DFT results

At the HSE06 hybrid DFT level, palladium replacing magnesium (PdMg) in rock-salt magnesium oxide (neutral, 2 unpaired electrons) shows a Pd–O interatomic distance (6 closest O neighbours) of 2.19 Å and a harmonic palladium–oxygen stretch constant for the 6 closest oxygen atoms of 5.5 eV/Å².